Within band alignment in G0W0 (on r2SCAN's bands), an InTaF6(100) slab (Fm-3m) is found to have an IP (G0W0, most stable surface) of 9.23 eV and a G0W0 electron affinity of the most stable surface of 1.61 eV. an AgPtSbS2(010) slab (Cmc2_1) was studied in DFT-r2SCAN, where its surface formation energy equals 0.47 J/m². Ti4ZnAl11 (P4/mmm) was studied in DFT-r2SCAN, where its density equals 3.74 g/cm^3, its ΔE vs. competing phases equals 22 meV per atom, its cohesive energy (E_coh) equals 4.15 eV per atom and its electronic DOS g(E_F) equals 0.44 per eV per atom. Within DFT-r2SCAN, Ag2GaBO4 (I-4) is found to have a heat of formation of -1.48 eV per atom. Within DD-RSH-CAM with spin-orbit coupling, La2ZrSe5 (Pnma) is found to have a computed band gap of 1.34 eV. Within r2SCAN+rVV10, Sr2Ag3In (Cm) is found to have a heat of formation of -0.33 eV per atom. Within DFT-HSE06, BiAlTeO6 (P312) is found to have a computed direct gap E_g^dir of 4.01 eV. Within DFT-r2SCAN, La4GeSe3 (I4/mmm) is found to have a net magnetization of 0.00 μB per atom. CsLuCdTe3 (Cmcm) was studied in DD-RSH-CAM with spin-orbit coupling, where its computed E_g^dir − E_g (DD-RSH-CAM) equals 0.10 eV. Within the study of adsorption in BEEF-vdW (on RPBE's structures), a rock-salt NdTe(100) slab is found to have a Bayesian error estimate σ for the adsorption energy of hydrogen (BEEF-vdW) of 0.14 eV. CaV2O6 (C2/m) was studied in DFT-r2SCAN, where its crystal elongation from the Wulff construction equals 1.37, its equilibrium crystal shape (ECS) flatness equals 1.013, its fraction of the Wulff shape covered by the predominant {hkl} family equals 52 %, its mean surface energy of the equilibrium morphology equals 0.50 J/m², its 5 nm particle formation energy equals -2.754 eV per atom and its sphericity of the equilibrium crystal shape equals 0.84. CaRh2O4 (Pnma) was studied in DFT-r2SCAN, where its r2SCAN-calculated ε_inf equals 7.86. Within r2SCAN+rVV10, Cd3Te2Se (Imm2) is found to have a volume per atom of 32.4 A^3/atom. Within DFT-r2SCAN, La6CoPd2 (P2_1/c) (remark: the magnetic order is undecided) is found to have a maximum on-site magnetic moment of 0.13 Bohr magnetons, a J_s of 0.05 T and a magnitude of the spin polarisation P at the Fermi energy of 11 %. Within DFT-r2SCAN, a Ba2PtTe(111) slab (Fm-3m) is found to have a surface formation energy of 0.41 J/m². ZnIn2SnO6 (R3) was studied in r2SCAN, without spin-orbit coupling, over all directions, where its CBM effective mass equals 0.21 m0.